At the HSE06 level, chalcopyrite cadmium tin diphosphide [I-42d, tetragonal] shows a magnetic moment of 0.0 μB/atom. At the r2SCAN+rVV10 level, Ta2 Te1 [P4/nmm, tetragonal] shows a magnetic moment of 0.0 μB/atom. According to r2SCAN, Tl2CdAs2Te5 [R3m] has a magnetic moment of 0.0 μB/atom. According to r2SCAN, K1 Sn2 [P-3m1, trigonal] has a magnetic moment of 0.0 μB/atom.